formula & symmetry & case & functional & remark & result & experiment \\
\hline
Nb5SiAs2 & C2/c, No. 15 & point defect Nb_As^0, 32-atom cell, from the pure elements & r2SCAN+D3(BJ)-ATM & - & formation energy 2.75 eV & - \\
LaCu2Al3 & P6/mmm, No. 191 & point defect Co_Cu, 1 in 18 & r2SCAN & - & lattice constant a 5.447 Å; lattice constant c 4.100 Å; mean distance from the doped site to its 6 nearest neighbours 2.518 Å; change in volume per atom -0.304 % & - \\
GeCr2VSe6 & R3, No. 146 & point defect Bi_Ge, 1 in 4 & PBEsol & - & density of states within about 0.4 eV of the Fermi level 0.433 states/eV per atom; spin polarisation near the Fermi level 74.24 %; net spin moment of the cell 29.62 μB; largest spin moment on one atom 2.845 μB & - \\
Ni2Ge & P63/mmc & Pd substituting for Ni (11-fold site), 1 in 24 & r2SCAN & - & lattice constant a 4.000 Å; lattice constant c 5.057 Å; mean distance from the doped site to its 11 nearest neighbours 2.601 Å; change in volume per atom 1.492 % & - \\
OsSi2 (osmium disilicide) & Cmce, No. 64 & point defect Co_Os (site 1 of 2), 1 in 16 & HSE06 & - & calculated widest gap near the Fermi level 0.554 eV; calculated gap between filled and empty levels 0.364 eV; net spin moment of the cell 1 μB; largest spin moment on one atom 1.003 μB & undoped OsSi2 (Cmce): band gap 1.4 eV (approximate, from intrinsic conduction, high-temperature resistivity) \\
HfFeRhIn & F-43m, No. 216 & point defect Hf_In^0, 32-atom cell & BEEF-vdW & - & density of states within about 0.4 eV of the Fermi level 0.510 states/eV per atom & - \\
Zr4RhGa & I422, No. 97 & - & r2SCAN+D3(BJ)+SOC & doubtful: it includes the strain energy of another functional's geometry & formation energy -0.57 eV/atom & - \\
Au6In2Bi3Sb & Pm, No. 6 & - & PET-OMat-S (machine-learned potential) & - & shear modulus (Hill average) 14.39 GPa; Young's modulus (Hill average) 40.41 GPa; highest zone-centre vibration of the computed cell 157.9 cm⁻¹; energy of mixing from Au3InBi2 and Au3InSb2 in the Cmcm structure -0.971 meV/atom; Poisson's ratio (Hill average) 0.404; longitudinal speed of sound in a polycrystal 2.729 km/s & - \\